We ran WC on SrY2S3 (P-3m1) (started as P-3m1 (form 2)) and found that its electronic density of states near the Fermi level (within about 0.2 eV) is 0.338 states/eV per atom.

We ran HSE06 on NiPtPd4Au2 (I4/mmm) and found that its net spin moment is 0.37 μ_B/atom.